Computed values

At the r²SCAN level, LiBaIrF6 (space group F-43m) (remark: with a line 98% as strong at 198 cm⁻¹) shows a frequency of the most intense Raman mode above 50 cm⁻¹ of 581 cm^-1.